{"compound": "Ca4TeSe3", "space_group": "Pm-3m", "method": "PET-MAD-S 1.6 (machine-learned potential)", "K0 [GPa]": 48}